Sr3Zn4Si2 (space group C2/m) | PBEsol | density of states within about 0.2 eV of the Fermi energy 0.454 states/eV per atom
CaNi2As2 (space group P4/nmm) | BLYP (remark: doubtful: the k-mesh, or the interpolation on it, may be too coarse) | density of states within about 0.2 eV of the Fermi energy 0.613 states/eV per atom
Cr5Si (space group P-3m1), constrained to the Fe5Si lattice | r2SCAN | density of states within about 0.2 eV of the Fermi energy 0.776 states/eV per atom
niobium disulphide (NbS2) (space group R-3m), (0001)-plane biaxial strain: +1.2% | r2SCAN+D3(BJ) | density of states within about 0.2 eV of the Fermi energy 0.650 states/eV per atom | mean Fermi velocity ⟨v_F⟩ 4.262 10⁵ m/s | energy difference ΔE with respect to the unstrained lattice 3.464 meV/atom | avg. in-plane stress (+ = tension) 2.227 GPa
Sc2PSe (space group Pmmn), +1.5% biaxial strain in the (001) plane, other dimensions held | r2SCAN+SOC | density of states within about 0.2 eV of the Fermi energy 0.355 states/eV per atom
NbRh2Zn (space group I4/mmm) | LDA | density of states within about 0.2 eV of the Fermi energy 0.378 states/eV per atom | mean Fermi velocity ⟨v_F⟩ 5.561 10⁵ m/s
alpha-cobalt (space group P63/mmc) | r2SCAN-L | density of states within about 0.2 eV of the Fermi energy 0.842 states/eV per atom | mean Fermi velocity ⟨v_F⟩ 3.725 10⁵ m/s | electron spin polarization in an energy window around E_F -67.57 % | largest atomic spin magnetic moment 1.677 Bohr magnetons | energy difference ΔE with respect to the Pm-3n phase -83.24 meV/atom [experimental value: ordered moment 1.72 μB (for Co, 0 K, neutron diffraction)]
HfTiNbSn (space group P4mm), (001)-plane biaxial strain: +0.8% | r2SCAN | density of states within about 0.2 eV of the Fermi energy 0.656 states/eV per atom | mean Fermi velocity ⟨v_F⟩ 3.869 10⁵ m/s | energy difference ΔE with respect to the unstrained lattice 1.582 meV/atom | avg. in-plane stress (+ = tension) 1.571 GPa
CrNi2Al (space group Fm-3m) | r2SCAN | density of states within about 0.2 eV of the Fermi energy 0.816 states/eV per atom | mean Fermi velocity ⟨v_F⟩ 3.114 10⁵ m/s | electron spin polarization in an energy window around E_F -9.54 % | largest atomic spin magnetic moment 3.167 Bohr magnetons
MgLaAu2Zn2 (space group C2/m) | HSE06 | density of states within about 0.2 eV of the Fermi energy 0.503 states/eV per atom
HfInSn (space group Cmcm) | vdW-DF2 | density of states within about 0.2 eV of the Fermi energy 0.493 states/eV per atom
HfNb3CN2 (space group Imm2) | PBEsol | density of states within about 0.2 eV of the Fermi energy 0.438 states/eV per atom